DFT results

According to HSE06 hybrid DFT, ordered Cd0.5Zn0.5SiP2 in I-4, #82 has a calculated minimum direct energy gap of 2.151 eV.
According to r2SCAN0, CuInSe2 in P3m1, #156 has a calculated minimum direct energy gap of 0.400 eV. Measurements on CuInSe2 (chalcopyrite, I-42d) find a band gap of 1.0 eV (direct).
At the HSE06 hybrid DFT level, BaSeBr in Immm (on the lattice of BaSBr) shows a calculated minimum direct energy gap of 2.845 eV.
According to HSE06 hybrid DFT, Cd4Hg2STe5 in P3m1 (+1% biaxial strain in the (0001) plane) has a calculated minimum direct energy gap of 0.437 eV, an E_strained − E_unstrained of 1.623 meV per atom and a mean in-plane stress σ∥ (positive = tensile) of 0.744 GPa.
At the HISS level, ordered Sc0.5Al0.5N in P2/m, #10 shows a calculated minimum direct energy gap of 2.548 eV.
At the HSE06 hybrid DFT level, MgZn2SSe2 in I-4m2 (+1% biaxial strain in the (100) plane) shows a calculated minimum direct energy gap of 2.933 eV.
According to DD-RSH-CAM, YFI2 in P63/mmc, #194 (under biaxial strain of +3% in the (11-20) plane, other dimensions fixed) has a calculated minimum direct energy gap of 4.669 eV.
According to GLLB-SC, Cs3TaS2Se2 in Fmm2, #42 (under biaxial strain of +1% in the (001) plane) has a calculated minimum direct energy gap of 4.444 eV.
According to PBEsol+D3(BJ), Zn3SSeTe in Cm has a calculated minimum direct energy gap of 0.990 eV.
At the HISS level, Cs2TiF4Cl2 in C2/m, #12 shows a calculated minimum direct energy gap of 5.827 eV.
At the HSE06 hybrid DFT level, ordered Sn0.25Si0.75 in Pmmn, #59 (under biaxial strain of -1.5% in the (010) plane) shows a calculated minimum direct energy gap of 0.760 eV, an E_strained − E_unstrained of 5.866 meV per atom and a mean in-plane stress σ∥ (positive = tensile) of -2.720 GPa.
According to r2SCAN meta-GGA, corundum-type In2S3 (+4.5% [0001]/[1-100] shear strain) has a calculated minimum direct energy gap of 1.248 eV. As measured, unstrained In2S3 (β, I41/amd) has a smallest direct gap of 2.03 eV (300 K, optical).